We ran LAK on r²SCAN geometries on an H atom (neighbours Ga at 1.80 Å (which has 4 O), In at 1.97 Å (4 O), In at 2.41 Å (5 O); nearest O at 2.43 and 2.58 Å) at an O vacancy holding one H (charge -1; as H on metal; the missing O was bonded to 2 In and 1 Ga; nearest metals Ga at 1.9 Å, In at 2.2 Å, In at 2.3 Å, In at 3.0 Å and In at 3.6 Å) in amorphous In-Ga oxide (In:Ga = 2:1) (remark: such values missed their lab check, which had only other elements; a learned potential made the glass; it may ionize in a larger cell; metals trap two of the electrons, and in HSE06 such forms are almost never as stable as charge +1; includes a lasting rearrangement of the glass) and found that its ²H NMR quadrupolar coupling parameter C_Q is 0.036 MHz and its quadrupolar asymmetry parameter ηQ is 0.85.